Task: estimate the HISS result for a Si dangling bond back-bonded to three O atoms near the interface of SiO<sub>2</sub> on Si<sub>0.75</sub>Ge<sub>0.25</sub>(001) strained to Si (3.6 Å into the amorphous SiO2 from interface 2) (remark: one site in one model; shallow levels aren't counted).
Answer: preferred charge state in the p-type limit (Fermi level at the Si<sub>0.75</sub>Ge<sub>0.25</sub> VBM) 1 e and most stable defect charge when the Fermi energy is at the bottom of the Si<sub>0.75</sub>Ge<sub>0.25</sub> conduction band 0.00 e

Q: What does TASK give for a Si dangling bond (backed by one Ge, one O and one Si) with added O near the interface of HfO2/SiO2 on Si0.75Ge0.25(001) strained to Si (0.6 Å into the Si0.75Ge0.25 from interface 1, the upper (001) face of Si0.75Ge0.25 against SiO2) (remark: one site in one model; shallow levels aren't counted; a lower structure may be missing; the passivant also bonds to other atoms; the defect moves or rebonds away from this site)?
A: The preferred charge state in the p-type limit (Fermi level at the Si<sub>0.75</sub>Ge<sub>0.25</sub> VBM) is 1 e and the most stable defect charge when the Fermi energy is at the bottom of the Si<sub>0.75</sub>Ge<sub>0.25</sub> conduction band is -1 e.